| crystal | system | theory | remark | result |
|---|---|---|---|---|
| amorphous SiO<sub>2</sub> with 4.1×10¹⁴ OH/cm² | tricarbonyl(cycloheptatriene)molybdenum adsorbed on a full inhibitor layer of trimethoxy(propyl)silane (bound by Si(nPr)(OMe)3 + H* → SiC5H13O2* + CH4O; 2.8 per nm²), less one molecule per cell,, 1.45 nm² surface unit cell | r2SCAN+rVV10 | not checked against measurements; one patch of a glass that a learned potential made; the slab has a lower form | molecular adsorption energy (negative if bound) -0.95 eV |
| H-covered Si(100)-p(2×1) with all dimers doubly occupied (one H per dimer Si) | Cl atom (bonded to Si of the surface; one of 2 alike) of reacted Cl2 (split into 2 × Cl (on Si)), surface coverage 0.85 nm⁻² | r2SCAN ΔSCF on r2SCAN+rVV10 geometries | other products may be lower | core-level Cl 2p3/2 binding energy (from the vacuum level of the adsorbate-free surface, calibrated to one measured line) 203.91 eV |
| a-InGaZnO<sub>4</sub> with OH coverage of 6.9 nm⁻² | surface O atom (bonded to Zn and Ga, and to C of the adsorbate; 0.4 Å below the adsorbate-free surface's top heavy atom) beside intact adsorbed hexafluoroacetylacetone (enol), surface coverage 0.86 nm⁻² | r2SCAN on r2SCAN+rVV10 geometries | one small patch, and a learned potential made the glass; the surface is metastable, as it has a lower form; at best metastable, as a reacted form is lower; a bond of the surface opens | Bader charge of O (ground state) -1.21 e; Bader charge of O (with the core hole, counting its charge) -0.73 e |
| SiCl2F adsorbed on Co/Si-terminated CoSi(100) | - | r2SCAN+rVV10//rev-vdW-DF2 | the same calculation in rev-vdW-DF2 missed its lab check; the slab's lower magnetic state isn't used | formation energy (against HF(g), SiH4(g), HCl(g) and H2(g)) -4.44 eV |